Computed values

When ZnVO3 [Cmcm] is calculated with PBEsol (remark: doubtful), the hole mass (harmonic mean over directions) is 8.426 m_e.

When a nanosheet of nickel dichloride [P6<sub>3</sub>mc] (3-layer) is calculated with rVV10, the hole mass (harmonic mean over directions) is 0.887 m_e and the largest spin moment on one atom is 1.490 μB.

We ran TPSS on InAl5As6 [Pm] and found that its hole mass (harmonic mean over directions) is 0.247 m_e.

We ran r²SCAN on ordered Sc<sub>2</sub>Hf<sub>0.5</sub>Ti<sub>0.5</sub>O<sub>5</sub> [Amm2] and found that its hole mass (harmonic mean over directions) is 1.511 m_e and its energy of mixing from Sc2TiO5 and Sc2HfO5 in the Cmcm structure is 1.812 meV/atom.